First-principles data

gaseous Pb2Br4 in the saturated vapor over solid PbBr2 (chain structure, space group Pnma, 4 formula units per primitive cell) was studied in r²SCAN+rVV10//rev-vdW-DF2 (remark: the same calculation in rev-vdW-DF2 missed its lab check on differences between like compounds; melting and decomposition are ignored; the crystal's vibrations may need more k-points), where its molar fraction at a saturation vapour pressure of 1 Torr equals 0.029. the CFI₂ + I⁺ dissociation channel of the isolated, rearranged CFI₃⁺ ion was studied in ωB97M-V//ωB97X-D3(BJ) (remark: not checked against measurements), where its 0 K dissociation energy equals 2.89 eV.